DFT results

According to hybrid DFT (HSE06), the v_O–Hf_La pair in hexagonal La2O3 (P-3m1) (charge -2, spin 3/2, on the O site with 4 La at a mean 2.39 Å, about C3v symmetry, nucleus: La with 7 O at 2.39 to 2.79 Å, 3.87 Å from the atom with the most spin, mean of 3 alike) (remark: hardly checked against measurements for such a metal; the ground state is unsure; the orbital term is left out, and may be large; the isotropic part lacks core polarization) has a ¹³⁹La Fermi contact hyperfine coupling of 1.02 MHz and an axial component T of the ¹³⁹La A-tensor (A∥ = a_iso + 2T) of 0.72 MHz.
At the DD-PBE0 on HSE06 geometries level, the La_Zr–Hf_Zr pair in m-O2Zr (charge 0, spin 1/2, about C1 symmetry, nucleus: La with 7 O at 2.25 to 2.45 Å, part of the defect, 2.38 Å from the atom with the most spin) (remark: a lower, rearranged state exists; the isotropic part lacks core polarization) shows a ¹³⁹La Fermi contact hyperfine coupling of 114 MHz and an axial component T of the ¹³⁹La A-tensor (A∥ = a_iso + 2T) of 36.9 MHz.